Simulation summary

DFT (r2SCAN) predicts that Cu₂ZnSnTeSe₃ [Cm, No. 8] has an incompressibility of 60 GPa.

DFT (r2SCAN) predicts that Fe₅Ga₃ [I4/mmm, No. 139] has an atomic volume of 12.7 Å³ per atom.

DFT (r2SCAN) predicts that the (100) surface of Hf3P [P42/n] has an E_surf of 2.14 J m⁻².

rVV10 predicts that Sb₈Se₃ [R3̄m, No. 166] has an atomic volume of 31.0 Å³ per atom.